- initially bare 4H-SiC(11-20), after adsorbing 14.9 F per nm², removal of one surface atom as SiF4(g), 1.07 nm² cell: RPBE//r2SCAN+rVV10 (remark: not checked against measurements; a rebuilt layer, which a real surface needn't reach; an upper bound) removal energy (at the easiest site found, with any ligands taken from the surface) 0.01 eV
- a-GaZnO (Ga:Zn = 5:1), Ga atom (bonded to 4 O; 3.78 Å from the defect) at interstitial H (charge -1; as H on metal; nearest metals Ga at 1.6 Å, Ga at 2.3 Å, Ga at 2.8 Å, Ga at 2.9 Å and Zn at 3.0 Å): HSE06 on r2SCAN geometries (remark: such values missed their lab check; a learned potential made the glass; usually not the lowest form at this charge) quadrupole coupling C_Q of ⁷¹Ga -18.1 MHz